First-principles data

V(Ga)-Sn(Ga) in GaAs was studied in HSE06 hybrid DFT (remark: Sn_Ga–v_Ga can rearrange into a lower defect; shallow levels aren't counted), where its maximum stable defect charge q equals 0 e and its min. stable charge state equals -2 e.
Within HSE06 hybrid DFT, B on Al's site next to Ca on Al's site in wurtzite AlN (P63mc) (remark: shallow levels aren't counted) is found to have a maximum stable defect charge q of 1 e and a min. stable charge state of -1 e.